Simulation summary

With DFT (r2SCAN), we obtain for Hg2Zn3GeP2Se4 [P-4m2] a bulk elastic modulus of 64 GPa. Calculations on CsSc6Te6Se3 [P-31m] with r2SCAN+rVV10 yield a bulk elastic modulus of 24 GPa.